Simulation summary

Q: What does DFT-r2SCAN give for Pd₃PtIn₄ (Pm)?
A: The cell volume per atom is 18.3 Å^3/atom.

Task: estimate the DFT-r2SCAN result for Cs₂P₂SO₅ (Imm2) ((001)-plane biaxial strain: -1%).
Answer: length of lattice vector a 6.729 Å, b 8.460 Å, unit cell dimension c 8.243 Å, volumetric mass density 3.113 g/cm3, nearest-neighbor distance averaged over all atoms 1.938 Å and minimum first-shell coordination distance d_min of S 2.137 Å

Q: What does DFT-PBEsol give for ordered HgGe₀.₅Si₀.₅As₂ (I-4) (remark: without LO-TO splitting)?
A: The highest Γ-point phonon frequency is 361 cm-1.

Task: estimate the r2SCAN+rVV10 result for PbB₂GeO₆ (R-3).
Answer: electron band mass 0.59 mₑ